Calculated properties

V2MoMn, slab model of the (110) surface, about 8 Å thick, with Hf for the outermost Mn | r²SCAN | work function 4.50 eV
ZrTaAg (space group P4/nmm), (100)-oriented surface, 8.5 Å film | HSE06 | work function 3.62 eV